Calculated properties

DFT (r2SCAN) predicts that Cs2TeSe4 (Cmcm) has a calculated smallest valence-to-conduction band separation at the same k-point of 1.25 eV.
r2SCAN+rVV10 predicts that ordered Ta0.5Nb0.5HSe2 (P-6m2) has a density of 7.23 g/cm3, an energy above the convex hull of competing phases of -1 meV atom⁻¹ and a crystal binding energy relative to isolated atoms of 4.70 eV per atom.
DFT (r2SCAN) gives GdNBr3 (F222) an E_f of -1.69 eV per atom.
DFT (r2SCAN) predicts that BaAu(CN)3 (P4/nmm) has a density of 4.56 g/cm3, an energy above the convex hull of competing phases of 260 meV atom⁻¹ and a crystal binding energy relative to isolated atoms of 5.55 eV per atom.
DFT (r2SCAN) gives Lu2Ru3Zn (P63/mmc) an E_f of -0.38 eV per atom.
DFT (r2SCAN) gives TiCrB (P-62m) a bulk modulus B_0 of 196 GPa.
DFT (r2SCAN) gives Mn4Pd5Sn4 (P-4m2) a density of 8.47 g/cm3, an energy above the convex hull of competing phases of 35 meV atom⁻¹, a crystal binding energy relative to isolated atoms of 3.96 eV per atom and a total density of states (TDOS) at E_F of 0.46 per eV per atom.
DFT-PBE gives YBi2O4Br (P4/mmm) a density of 7.53 g/cm3, an energy above the convex hull of competing phases of -51 meV atom⁻¹ and a crystal binding energy relative to isolated atoms of 4.87 eV per atom.
DFT (r2SCAN) predicts that LiHoS2 (R-3m) (remark: 4f levels left out) has a calculated band-gap energy of 2.39 eV.
Experiment gives UB2C (β, rhombohedral, R-3m) a band gap of 0 eV (a metal, no gap). DFT (r2SCAN) predicts that UB2C (Pmma) has a calculated band-gap energy of 0.00 eV.
hybrid DFT (HSE06) gives Ba2PbCeO6 (I4/m) a calculated smallest valence-to-conduction band separation at the same k-point of 3.76 eV.
r2SCAN+U predicts that Mn2FeNbO6 (R3) has a density of 5.27 g/cm3 and an energy above the convex hull of competing phases of 36 meV atom⁻¹.